First-principles data

Q: What does r²SCAN+rVV10 give for initially clean monoclinic HfO2(-111) with 3.1 HCl per nm² adsorbed (1.31 nm² cell) (remark: a rebuilt layer, which a real surface needn't reach; from a provisional projection)?
A: The average O-Hf back-bond ICOHP before surface modification (bonds that stay intact, surface O that receives 1 added H) is -6.37 eV and the final-state average ICOHP of the unbroken back bonds to Hf of surface O atoms having 1 added H neighbours is -4.45 eV.